DFT results

Q: What does DD-PBE0 on HSE06 geometries give for interstitial Ru in monoclinic HfO2 (P21/c) (charge -1, spin 1/2, about C1 symmetry, nucleus: O with 3 Hf at 2.06 to 2.14 Å, 2.83 Å from the atom with the most spin) (remark: this charge is never the stable one)?
A: The isotropic ¹⁷O hyperfine coupling a is -12.9 MHz, the axial ¹⁷O hyperfine coupling b (A∥ = a + 2b) is -3.37 MHz, the quadrupole coupling eQVzz/h of ¹⁷O is 1.05 MHz and the net spin on the atom (in its Voronoi cell) is 0.030 electrons.

Q: What does DD-PBE0 on HSE06 geometries give for Sn on Si's site in alpha-quartz SiO2 (P3221) (charge -1, spin 1/2, about C1 symmetry, nucleus: O with 1 Si at 1.59 Å and 1 Sn at 2.07 Å, 2.07 Å from the atom with the most spin) (remark: a lower, rearranged state exists)?
A: The isotropic ¹⁷O hyperfine coupling a is -124 MHz, the axial ¹⁷O hyperfine coupling b (A∥ = a + 2b) is -31.7 MHz, the quadrupole coupling eQVzz/h of ¹⁷O is 3.70 MHz and the net spin on the atom (in its Voronoi cell) is 0.187 electrons.